Simulation summary

Within PBEsol ΔSCF on HSE06 geometries, a Si atom (bonded to 3 O at 1.65 to 1.66 Å and 1 Si at 2.49 Å; 1.4 Å from the defect's centre; 2.8 Å into the amorphous SiO2 from the Si/SiO2 interface at the channel's lower face) at an O vacancy (charge 0; 1.7 Å into the amorphous SiO2 from the SiO2/Hf0.5Zr0.5O2 interface nearest the channel's lower face) in a stack of Hf0.5Zr0.5O2/SiO2 on Si(001) (remark: atoms' shifts narrowly missed their lab check; one small model of the interface; a final state kept from drawing electrons into an empty level; the frozen core made Si's shifts 12% too large in test molecules) is found to have a Si 2p binding energy shift with respect to the same atom without the defect of -0.66 eV, an initial-state Si 2p binding energy shift relative to the same atom in the defect-free structure of -0.06 eV and a final-state contribution to the Si 2p core-level shift relative to the same atom without the defect of -0.60 eV.

Aluminum on the carbon site in 4H-silicon carbide (4H polytype, charge -1, on the C site with 4 Si at 1.89 Å, atom: C with 4 Si at 1.84 to 1.89 Å, 3.2 Å from the defect) was studied in HSE06 ΔSCF on r2SCAN geometries (remark: such values missed their lab check; metastable, as the same atoms form a lower defect), where its C 1s BE shift referenced to the same crystallographic site in the pristine host equals -0.51 eV and its C 1s XPS chemical shift vs. the mean of all carbon sites in the defect-free crystal equals -0.48 eV.

Gd on La's site in rhombohedral LaAlO3 [R-3c] was studied in DFT (r2SCAN), where its net atomic charge of Gd from Bader analysis, defect charge state 0 equals 2.21 e.

The reaction 1/2 Cl2(g) → Cl(surface) on initially bare RuAl(110), after adsorbing 16.0 Cl per nm² (1.00 nm² cell) was studied in rev-vdW-DF2//r2SCAN+rVV10 (remark: r2SCAN+rVV10 missed its lab check; a rebuilt layer, which a real surface needn't reach; r2SCAN+rVV10's magnetism here may be an artefact), where its ΔEr averaged over the coverage interval starting at 12.0 nm⁻² and ending at this coverage equals -1.38 eV.

Within r2SCAN+rVV10//rev-vdW-DF2, the reaction Ni(Me-amd)* + H* → Ni* + HMe-amd* on Al-terminated NiAl(100) (HMe-amd: N,N'-dimethylacetamidine, Me-amd: N,N'-dimethylacetamidinate) (remark: this method puts whole depositions too far uphill) is found to have a ΔE of reaction with adsorbates at infinite separation of 0.12 eV.

Within RPBE//rev-vdW-DF2, the reaction Ni(CH3CH(CH3)NC(CH3)NC(CH3)CH3)(iPr-amd)* → Ni(iPr-amd)* + CH3CH(CH3)NC(CH3)NC(CH3)CH3* on Al-terminated Ni2Al3(10-11) (iPr-amd: N,N'-diisopropylacetamidinate) (remark: this method puts whole depositions too far uphill) is found to have a ΔE of reaction with adsorbates at infinite separation of -1.69 eV.

the initially bare hexagonal La2O3(0001) surface with 2 Cl in place of each of 1.7 O per nm² (in-plane supercell area: 1.20 nm2) was studied in r2SCAN+rVV10 (remark: from a provisional projection), where its average La-O back-bond ICOHP before surface modification (bonds that stay intact, surface La that receives 1 added Cl) equals -3.08 eV and its mean ICOHP of the intact La–O back bonds after modification, for surface La bonded to 1 added Cl equals -3.41 eV.

an N vacancy with added H near the Si3N4/Si(001) interface (2.1 Å into the a-Si3N4 from interface 1) was studied in TASK (remark: one site in one model; one charge is only metastable; includes a wider rearrangement of the stack; the defect moves or rebonds away from this site; the same calculation in HSE06 missed its lab check), where its Et − Ev (+1/0), Si equals -2.75 eV and its Et − Ev (0/-1), Si equals 2.17 eV.

Within r2SCAN+rVV10, an F atom (bonded to B) of intact adsorbed BF3 on clean monoclinic HfO2(001) surface (adsorbate coverage of 0.95 per nm²) (remark: the surface is metastable, as it has a lower form; partly dissociated, with a bond stretched by over 18%; at best metastable, as a reacted form is lower; a bond of the surface opens) is found to have an internuclear distance of the fluorine-boron bond of 1.32 Å and a vertical distance above the highest heavy atom of the adsorbate-free surface of 2.3 Å.

Within r2SCAN+rVV10, the band of the bend of CH bonded to two C and Ru (mixed with the skeletal bend at CH bonded to two C and Ru; the 6th highest in wavenumber of 6 such; 5 modes per cell) at the reacting site after the step Si-H* + RuCp2 → Si-Ru(C5H5)* + CpH on Si(100)-(2×1), with one H on each dimer atom (1.2 nm² cell) (remark: not checked against measurements; the product may have lower forms) is found to have an IIR per cell (E ⊥ surface) of 15 km/mol.

Within r2SCAN+rVV10, magnesium- and tungsten-codoped wurtzite GaN, with 12.5% and 4.17% of cation sites occupied, respectively (zero stress, one Ga40Mg6W2N48 special quasirandom structure (SQS)) (remark: not checked against measurements) is found to have a thickness-extensional coupling factor squared, k_t² of 2.6 %.

Within CCSD(T)//ωB97X-D3(BJ), the gas-phase reaction SbCl3(pyridine) + e⁻ → SbCl2(pyridine)⁺ + Cl⁻ + e⁻ (py: pyridine) (remark: not checked against measurements) is found to have a thermochemical onset at 0 K of 5.86 eV.

The band of the bend of OH bonded to two Al (the 6th highest in wavenumber of 7 such; 3 modes per cell) at the reacting site before the step O-H* + (O)2MoF4* → (O)3MoF3* + HF (earlier: MoF6 binds at O-H and loses F as HF, then the grafted group loses F as HF to another O-H) on hydroxyl-terminated α-Al2O3(0001) (15.3 μ-OH/nm²) (slab model with a cell area of 1.4 nm²) was studied in r2SCAN+rVV10 (remark: not checked against measurements; less sure, as it couples to atoms that were held), where its IIR per cell (E ⊥ surface) equals 30 km/mol.

Within DFT-PBEsol, N diffusion along the Σ5 (210)[001] symmetric tilt grain boundary in bcc W (remark: the same calculation in r2SCAN missed its lab check) is found to have an E(substitutional N) − E(most stable N state there) of 0.97 eV and an E(N_i) − E(most stable N state there) of 0.00 eV.

the gas-phase reaction Hf(CH3O)3(OH) + H2O → Hf(CH3O)2(OH)2 + CH3OH was studied in r2SCAN-D4//ωB97X-D3(BJ) (remark: the same calculation in ωB97M-V missed its lab check on activation energies; the saddle lies below the separated products), where its activation enthalpy at 298 K relative to the separated reactants on the singlet surface equals -25.6 kJ/mol.

Within HSE06 on r2SCAN geometries, an O atom (bonded to 2 Ga and 1 Zn; 3.23 Å from the defect) at an O vacancy (charge 0; the missing O was bonded to 2 Ga and 1 Zn; nearest metals Zn at 1.5 Å, Ga at 1.6 Å, Ga at 1.8 Å, Ga at 3.1 Å and Ga at 3.3 Å) in non-crystalline Ga-Zn oxide of metal composition Ga:Zn = 2:1 (remark: such values missed their lab check; a learned potential made the glass) is found to have a ¹⁷O QCC (C_Q) of 5.26 MHz.

Within RPBE, diffusion of the Ta vacancy along the Σ7 (21-30) twin boundary in WC-type TaN (remark: not checked against measurements) is found to have a migration energy barrier in the [0001] direction of 1.67 eV, a migration energy barrier in the [4-510] direction of 3.84 eV, a lowest-direction migration energy relative to bulk of -0.05 eV and a migration barrier in the easiest direction minus the bulk's, plus the segregation energy of 0.00 eV.

Within HSE06-D3(BJ)//r2SCAN+rVV10, the etch step (*O)3Si(OH) + H2O(g) → (*O)2Si(OH)2 + *OH (H2O breaking the Si-O back bond, with a neighbouring group of the surface as the proton's relay) on α-cristobalite SiO2 (101) slab, NH2 coverage 4.9 nm⁻² (lateral cell size: 1.63 nm²) (remark: the surface is metastable, as it has a lower form) is found to have a calculated Eg of the thin slab before reaction, surface states included of 6.19 eV, a highest occupied level of the slab relative to the vacuum level before reaction of -6.90 eV, a slab LUMO energy vs. vacuum before the reaction step of -0.71 eV and a calculated electronic gap of the thin slab model with surface-bound products, counting surface states of 6.01 eV.

Within hybrid DFT (HSE06), zinc on the tin site in rutile stannic oxide (charge +2, spin 2, about C2v symmetry, nucleus: O with 1 Zn at 2.08 Å and 2 Sn at 2.19 Å, 2.9 Å from the atom with the most spin, mean of 2 alike) (remark: a lower, rearranged state exists) is found to have a local p-channel spin population (PAW-sphere projection) of 0.722 electrons.

O interstitial (O_i) near the interface, o-HfO2(100) on a-SiO2 (1.2 Å from interface 1 in a-SiO2, bonded to 2 O for q = +2 and to 1 Hf + 1 Si for q = -2) was studied in hybrid DFT (HSE06) (remark: one site in one model; includes a wider rearrangement of the stack; the defect moves or rebonds away from this site; its depth differs with its charge; this method missed its lab check), where its effective Hubbard correlation energy U of the defect at charge +1 equals 1.02 eV and its effective Hubbard correlation energy U of the defect at charge 0 equals 0.95 eV.

Within harmonic transition-state theory on r2SCAN+rVV10//rev-vdW-DF2, the reaction Rh(CH3C(O)CHC(CH2)O)(acac)2* → Rh(acac)2* + CH3C(O)CHC(CH2)O* on Rh(111) precovered with 23.5 B per nm² (1.57 nm² cell, acac: acetylacetonate) (remark: the same calculation in rev-vdW-DF2 missed its lab check on clean surfaces' barriers; the surface itself rearranges; the layer rearranges into a lower form than its reference; the layer has a lower arrangement that the search missed; the energy of spin polarization is rev-vdW-DF2's; counts from the reactant's rearranged layer; the search may have missed a lower arrangement of the layer; the slab's lower magnetic state isn't used) is found to have a log10 of the forward rate constant in s⁻¹ at 200 °C of 8.2, a log10 of the forward rate constant in s⁻¹ at 300 °C of 9.2 and a log10 of the forward rate constant in s⁻¹ at 400 °C of 9.9.

lead at the Σ5 (210)[001] symmetric tilt grain boundary in bcc molybdenum (area per solute atom of 0.89 nm²) was studied in DFT-PBEsol (remark: the same calculation in r2SCAN missed its lab check), where its impurity segregation energy from substitutional solution in bulk molybdenum, energetically most favourable site (negative if bound) equals -1.40 eV.

thermal ALD of Cu on Cu(111) from Cu(hfac)2, then H2O2 (doses: 10 Pa for 2 s then 100 Pa for 10 s, with 5 s purges, hfac: hexafluoroacetylacetonate) was studied in a mean-field microkinetic model on optB88-vdW//rev-vdW-DF2 (worse than guessing on published processes) (remark: this model missed its lab check; the precursor already loosens a ligand as it lands; the model has no sink for the precursor's carbon, so any that stays limits growth; saturation is unsure, as dense layers rebuild the surface; self-limited growth, with solid Cu2O favoured), where its net number of Cu atoms deposited per unit area per cycle at 200 °C equals 0.94 atoms/nm².

interstitial C near the interface of nitrided SiO2 on the polar faces of 4H-SiC (0.6 Å into the amorphous SiO2 from interface 2, the C face, (000-1), of 4H-SiC against nitrided SiO2, bonded to 1 C + 3 Si at charge +2, bonded to 1 C + 2 Si at charge -4) was studied in DFT (r2SCAN) (remark: one site in one model; one charge is only metastable; includes a wider rearrangement of the stack; the defect moves or rebonds away from this site; the same calculation in HSE06 missed its lab check), where its defect level (0/-1) above EV of 4H-SiC equals 2.68 eV.

Within DFT (r2SCAN), an O atom (neighbours In at 2.03 Å (which has 6 O), In at 2.09 Å (5 O), In at 2.16 Å (6 O)) in amorphous In-Ga oxide (In:Ga = 3:1) (defect-free, quenched sample 7) (remark: not checked against measurements; a learned potential made the glass) is found to have an initial-state O 1s core-level binding energy shift relative to the O average in the defect-free film of 0.02 eV.

Within HSE06 on r2SCAN geometries, an O atom (bonded to 2 In, 1 Ga and 1 Zn; 2.79 Å from the defect) at an O vacancy (charge +2; the missing O was bonded to 1 In and 2 Zn; nearest metals Zn at 2.0 Å, In at 2.2 Å, Zn at 2.4 Å, Ga at 2.7 Å and Ga at 2.7 Å) in amorphous form of InGaZnO4 (remark: such values missed their lab check; a learned potential made the glass) is found to have a ¹⁷O QCC (C_Q) of -1.75 MHz.

Interstitial C in Al7BN8 [Cm] (an ordered alloy) was studied in DD-RSH-CAM (remark: a lower state may be missing; this method missed its lab check on levels), where its zero-phonon line energy E_ZPL for capture of a hole by the defect with charge +1 equals 3.05 eV, its reorganisation energy λ for hole capture by a centre of charge +1 equals 1.12 eV, its mean phonon energy Eph for capture of a hole by the +1 charge state equals 139 meV, its HR factor S, lower limit (h⁺ capture, charge state +1) equals 8.1, its classical nonradiative hole-trapping barrier (defect charge +1 before capture) equals 0.83 eV and its free-to-bound emission peak (radiative hole capture, initial q = +1) equals 1.93 eV.

Within PBEsol on r2SCAN geometries, vanadium diffusing by the vacancy mechanism in hafnium mononitride (HfN) [Fm-3m] (Hf-site substitutional–vacancy pair, vacancy also on the Hf site) (remark: not checked against measurements; activation energies built on it missed their lab check) is found to have a 3D migration barrier of 3.85 eV and an E_saddle,max (solute hops) − E_min (solute–vacancy pair) of 3.32 eV.

An O atom (neighbours Ga at 1.83 Å (which has 4 O), Ga at 1.86 Å (4 O), Ga at 1.92 Å (5 O)) in amorphous In-Ga-Zn-O (In:Ga:Zn = 2:3:1) (quenched structure 8, no defects) was studied in LAK ΔSCF on r2SCAN geometries (remark: not checked against measurements; a learned potential made the glass), where its O 1s binding energy relative to the average for oxygen in the defect-free film equals 0.43 eV.

the reaction Ni(CH2CHCH2)(Cp)* → Ni(Cp)* + CH2CHCH2* on Ni/Si-terminated NiSi(111) precovered with 2.6 H per nm² (1.16 nm² cell) was studied in RPBE//rev-vdW-DF2 (remark: the layer rearranges into a higher form than its reference, and a lower one may exist; the barrier may be too high, as the path starts above the reactants' lowest state; the reactant is unbound in this method, so this means little), where its forward activation barrier from the adsorbed reactant equals 0.98 eV.

Within DFT (r2SCAN), gold on the aluminum site in ordered Ga0.25Al0.75P [P-43m] (ordered phase of the alloy) is found to have a minimum Au–P interatomic distance in charge state +1 of 2.44 Å, an off-centre displacement of the Au atom at charge +1 of 0.01 Å, a minimum Au–P interatomic distance in charge state -1 of 2.42 Å, an off-centre displacement of the Au atom at charge -1 of 0.02 Å, a minimum Au–P interatomic distance in charge state -2 of 2.42 Å and an off-centre displacement of the Au atom at charge -2 of 0.01 Å.

As measured, Ni (Fm-3m) has a mean surface energy of 1.94 J/m² (at melting point, in vacuum, zero creep). A (331)-oriented surface of nickel (Ni) [Fm-3m] (vicinal to (111), no surface reconstruction) was studied in DFT-PBEsol (remark: not checked against measurements), where its surface formation energy equals 2.65 J m⁻².